DFT results

gaseous [Mo(NH2)4]2 by PBE0-D3(BJ) -> permanent electric dipole moment 0.62 D, HOMO energy level -4.90 eV, calculated HOMO–LUMO gap 3.59 eV, zero-point vibrational correction 559.0 kJ/mol, standard-state entropy at 298 K 508 J/(mol K), harmonic vibrational frequency of the most intense IR band 641 1/cm
gaseous Cu(CO)3, name: tricarbonylcopper by ωB97M-V without VV10//ωB97X-D3(BJ) -> net dipole moment 0.00 D
an isolated pair of neutral Sb and Ba atoms, lowest electronic state found, positive if the Ba end is positive by scalar-relativistic r2SCAN -> dipole moment at a separation of 0.35 Å 1.13 D, dipole moment at a separation of 0.4 Å 1.12 D, dipole moment at a separation of 0.45 Å 0.69 D, dipole moment at a separation of 0.5 Å -0.32 D, dipole moment at a separation of 0.6 Å 1.49 D, dipole moment at a separation of 0.7 Å 0.08 D
an isolated pair of neutral Na and Ni atoms, lowest electronic state found, positive if the Ni end is positive by scalar-relativistic r2SCAN -> dipole moment at a separation of 1.6 Å -3.77 D, dipole moment at a separation of 1.8 Å -4.00 D, dipole moment at a separation of 2 Å -4.30 D, dipole moment at a separation of 2.2 Å -4.66 D
gaseous IrH(SiH3)Cl(CO)3 by ωB97X-D3(BJ) -> net dipole moment 4.16 D
gaseous H2CS, name: thioformaldehyde by ωB97M-V without VV10//ωB97X-D3(BJ) -> net dipole moment 1.69 D
free pair of neutral aluminum and bromine atoms, lowest electronic state found, positive if the Br end is positive by scalar-relativistic r2SCAN -> dipole moment at a separation of 1.1 Å 2.84 D, dipole moment at a separation of 1.2 Å 2.76 D, dipole moment at a separation of 1.3 Å 2.68 D, dipole moment at a separation of 1.4 Å 2.59 D, dipole moment at a separation of 1.5 Å 2.43 D, dipole moment at a separation of 1.6 Å 2.19 D
free pair of neutral argon and gallium atoms, lowest electronic state found, positive if the Ga end is positive by scalar-relativistic r2SCAN -> dipole moment at a separation of 0.5 Å -6.38 D, dipole moment at a separation of 0.6 Å -1.16 D, dipole moment at a separation of 0.7 Å -2.39 D, dipole moment at a separation of 0.8 Å -3.03 D, dipole moment at a separation of 0.9 Å -3.60 D, dipole moment at a separation of 1 Å -4.14 D
free pair of neutral potassium and rubidium atoms, lowest electronic state found, positive if the Rb end is positive by scalar-relativistic r2SCAN -> dipole moment at a separation of 0.6 Å -0.05 D, dipole moment at a separation of 0.7 Å 0.20 D, dipole moment at a separation of 0.8 Å 0.20 D, dipole moment at a separation of 0.9 Å 0.25 D, dipole moment at a separation of 1 Å 0.80 D, dipole moment at a separation of 1.1 Å 0.79 D
free pair of neutral argon and tellurium atoms, lowest electronic state found, positive if the Te end is positive by scalar-relativistic r2SCAN -> dipole moment at a separation of 1.2 Å -4.47 D, dipole moment at a separation of 1.3 Å -4.49 D, dipole moment at a separation of 1.4 Å -4.40 D, dipole moment at a separation of 1.5 Å -4.25 D, dipole moment at a separation of 1.6 Å -4.09 D, dipole moment at a separation of 1.8 Å -3.74 D
gaseous Zn(NEt2)2 by PBE0-D3(BJ) -> permanent electric dipole moment 0.01 D, HOMO energy level -5.58 eV, calculated HOMO–LUMO gap 5.37 eV, zero-point vibrational correction 723.9 kJ/mol, standard-state entropy at 298 K 520 J/(mol K), harmonic vibrational frequency of the most intense IR band 2941 1/cm
gaseous BMe2Br, name: bromodimethylborane by ωB97M-V without VV10//ωB97X-D3(BJ) -> net dipole moment 1.76 D